{"compound": "C3MoSiTi", "space_group": "P3m1", "method": "LAK", "electronic DOS in a window of about ±0.4 eV centered on the Fermi energy [states/eV per atom]": 0.193}
{"compound": "CeCoGe2Si", "space_group": "I4mm", "method": "HSE06", "electronic DOS in a window of about ±0.4 eV centered on the Fermi energy [states/eV per atom]": 0.528, "enthalpy of mixing ΔH_mix from the I4mm end members CeCoGe3 and CeCoSi3 [meV atom⁻¹]": 20.87}
{"compound": "HgS2Sn3Te2", "space_group": "Cm", "method": "PBEsol", "electronic DOS in a window of about ±0.4 eV centered on the Fermi energy [states/eV per atom]": 0.152, "max. Γ phonon freq. (computed cell) [cm-1]": 238.0}
{"compound": "intermetallic HfTi2V6Mn3", "space_group": "Immm", "method": "HISS", "electronic DOS in a window of about ±0.4 eV centered on the Fermi energy [states/eV per atom]": 0.592}
{"compound": "intermetallic ZrTi2AgIn2", "space_group": "I4/mmm", "method": "r²SCAN", "electronic DOS in a window of about ±0.4 eV centered on the Fermi energy [states/eV per atom]": 0.868}
{"compound": "intermetallic LaTi2Rh2", "space_group": "Fmmm", "method": "PBEsol", "remark": "doubtful: it relaxed to a cell whose proportions differ from the given one's by over 8%", "electronic DOS in a window of about ±0.4 eV centered on the Fermi energy [states/eV per atom]": 0.896}
{"compound": "Al7As4GaN4", "space_group": "R3m", "method": "r²SCAN", "electronic DOS in a window of about ±0.4 eV centered on the Fermi energy [states/eV per atom]": 0.075}
{"compound": "Ag3Br4Cl4Cu", "space_group": "C2/m", "method": "rVV10", "remark": "doubtful", "electronic DOS in a window of about ±0.4 eV centered on the Fermi energy [states/eV per atom]": 0.577, "highest spin moment of any atom [Bohr magnetons]": 0.473, "enthalpy of mixing ΔH_mix from the P2/m end members AgBrCl and CuBrCl [meV atom⁻¹]": -9.405}
{"compound": "As2GeScSiZr", "space_group": "Pmm2", "method": "r²SCAN", "electronic DOS in a window of about ±0.4 eV centered on the Fermi energy [states/eV per atom]": 0.494, "max. Γ phonon freq. (computed cell) [cm-1]": 280.6, "enthalpy of mixing ΔH_mix from the P4mm end members ScZrGe2As2 and ScZrSi2As2 [meV atom⁻¹]": 4.448}
{"compound": "intermetallic ScIrCoIn", "space_group": "I-4m2", "method": "HSE06", "electronic DOS in a window of about ±0.4 eV centered on the Fermi energy [states/eV per atom]": 0.256}
{"compound": "ZrVW", "space_group": "Imma", "method": "r²SCAN", "electronic DOS in a window of about ±0.4 eV centered on the Fermi energy [states/eV per atom]": 1.185, "max. Γ phonon freq. (computed cell) [cm-1]": 305.0}
{"compound": "intermetallic Co3Ni", "space_group": "P-6m2", "method": "HSE06", "remark": "doubtful: the cells may be in different spin or electronic states, so their differences needn't come from the stated change", "electronic DOS in a window of about ±0.4 eV centered on the Fermi energy [states/eV per atom]": 0.449, "spin polarization P close to the Fermi level [%]": -54.49, "highest spin moment of any atom [Bohr magnetons]": 2.086}
{"compound": "cobalt nickel telluride CoNiTe4", "space_group": "P21/c", "method": "PBEsol", "electronic DOS in a window of about ±0.4 eV centered on the Fermi energy [states/eV per atom]": 0.616, "enthalpy of mixing ΔH_mix from the Pa-3 end members NiTe2 and CoTe2 [meV atom⁻¹]": -2.156}
{"compound": "intermetallic NiSn2Pb2", "space_group": "Immm", "method": "r²SCAN", "electronic DOS in a window of about ±0.4 eV centered on the Fermi energy [states/eV per atom]": 0.497, "max. Γ phonon freq. (computed cell) [cm-1]": 194.1}
{"compound": "GeSi3Zr8", "space_group": "P422", "method": "PBEsol", "electronic DOS in a window of about ±0.4 eV centered on the Fermi energy [states/eV per atom]": 0.581}
{"compound": "intermetallic NbW3", "space_group": "P4/mmm", "method": "LAK", "electronic DOS in a window of about ±0.4 eV centered on the Fermi energy [states/eV per atom]": 0.366}
{"compound": "B2 ScAg", "space_group": "Pm-3m", "method": "PBEsol", "electronic DOS in a window of about ±0.4 eV centered on the Fermi energy [states/eV per atom]": 1.038, "isotropic shear modulus μ (Hill approximation) [GPa]": 32.51, "polycrystalline Young's modulus (Hill) [GPa]": 87.23, "C11 [GPa]": 115.5, "C12 [GPa]": 80.01, "C44 [GPa]": 48.74}
{"compound": "tantalum sulfide Ta3S2", "space_group": "I4/mmm", "method": "HSE06+D3(BJ)", "remark": "doubtful: this method may have relaxed the cell to another structure than the given one", "electronic DOS in a window of about ±0.4 eV centered on the Fermi energy [states/eV per atom]": 0.380, "max. Γ phonon freq. (computed cell) [cm-1]": 397.0}
{"compound": "insizwaite (platinum dibismuthide)", "method": "N12", "electronic DOS in a window of about ±0.4 eV centered on the Fermi energy [states/eV per atom]": 0.438}
{"compound": "lanthanum zinc mercury silicide La2ZnHg5Si2", "space_group": "Amm2", "method": "r2SCAN+SOC", "electronic DOS in a window of about ±0.4 eV centered on the Fermi energy [states/eV per atom]": 0.310, "enthalpy of mixing ΔH_mix from the I4mm end members LaZn3Si and LaHg3Si [meV atom⁻¹]": -8.845}
{"compound": "intermetallic Rh5Co", "space_group": "P4/mmm", "system": "at 3 GPa", "method": "LDA", "electronic DOS in a window of about ±0.4 eV centered on the Fermi energy [states/eV per atom]": 1.405, "highest spin moment of any atom [Bohr magnetons]": 1.220}
{"compound": "intermetallic Nb2MoAl9", "space_group": "Fmmm", "method": "MS2", "electronic DOS in a window of about ±0.4 eV centered on the Fermi energy [states/eV per atom]": 0.328}
{"compound": "zirconium molybdenum nitride ZrMo2N3", "space_group": "P-6m2", "method": "GAM", "electronic DOS in a window of about ±0.4 eV centered on the Fermi energy [states/eV per atom]": 0.544}
{"compound": "HfNb3Pd3Ti3Zr2", "space_group": "Cmm2", "method": "r²SCAN", "electronic DOS in a window of about ±0.4 eV centered on the Fermi energy [states/eV per atom]": 0.919, "max. Γ phonon freq. (computed cell) [cm-1]": 248.9, "enthalpy of mixing ΔH_mix from the P4mm end members HfTiNbPd and ZrTiNbPd [meV atom⁻¹]": 0.440}
{"compound": "intermetallic La2In3GaAl4", "space_group": "Amm2", "method": "PBEsol", "electronic DOS in a window of about ±0.4 eV centered on the Fermi energy [states/eV per atom]": 0.490, "max. Γ phonon freq. (computed cell) [cm-1]": 281.3, "enthalpy of mixing ΔH_mix from the I4/mmm end members LaGa2Al2 and LaIn2Al2 [meV atom⁻¹]": 1.678}
{"compound": "intermetallic V8MoWAl2", "space_group": "I4/mmm", "method": "LDA", "electronic DOS in a window of about ±0.4 eV centered on the Fermi energy [states/eV per atom]": 0.981}
{"compound": "intermetallic MoRuAu", "space_group": "Fmm2", "method": "HISS", "electronic DOS in a window of about ±0.4 eV centered on the Fermi energy [states/eV per atom]": 0.589}
{"compound": "AgBeCuSnTe4", "space_group": "I-4", "method": "r²SCAN", "electronic DOS in a window of about ±0.4 eV centered on the Fermi energy [states/eV per atom]": 0.185, "max. Γ phonon freq. (computed cell) [cm-1]": 442.9, "enthalpy of mixing ΔH_mix from the I-42m end members BeCu2SnTe4 and BeAg2SnTe4 [meV atom⁻¹]": 3.269}
{"compound": "B5In2Sb7", "space_group": "R3m", "method": "optB88-vdW", "electronic DOS in a window of about ±0.4 eV centered on the Fermi energy [states/eV per atom]": 0.204}
{"compound": "As2Fe8PSb", "space_group": "Imm2", "method": "BLYP", "electronic DOS in a window of about ±0.4 eV centered on the Fermi energy [states/eV per atom]": 0.914, "spin polarization P close to the Fermi level [%]": -54.11, "highest spin moment of any atom [Bohr magnetons]": 2.429}
{"compound": "intermetallic BaSrBi10", "space_group": "C2/m", "method": "HISS", "remark": "doubtful: it relaxed to a cell whose proportions differ from the given one's by over 8%", "electronic DOS in a window of about ±0.4 eV centered on the Fermi energy [states/eV per atom]": 0.341}
{"compound": "BaCuO2SeSr", "space_group": "I4/mmm", "method": "HSE06", "electronic DOS in a window of about ±0.4 eV centered on the Fermi energy [states/eV per atom]": 0.218}